DFT results

* ordered CsNa$_{0.5}$Li$_{0.5}$Se [P$\bar{4}$m2]: TM excess enthalpy over a mechanical mixture of P4/nmm CsNaSe and P4/nmm CsLiSe 22.37 meV/atom